transition-state theory on r2SCAN+rVV10 gives an isolated In adatom on Mo(211) (remark: this method missed its lab check on barriers; the program warned about an electronic state; the slab's magnetism may be an artefact; the prefactor is assumed, and may be tenfold off) a kex per path, adatom ↔ surface atom (T = 25 °C) of 1.4e-17 s⁻¹, a kex per path, adatom ↔ surface atom (T = 100 °C) of 9.9e-12 s⁻¹, a kex per path, adatom ↔ surface atom (T = 250 °C) of 4.6e-05 s⁻¹ and a kex per path, adatom ↔ surface atom (T = 400 °C) of 0.23 s⁻¹.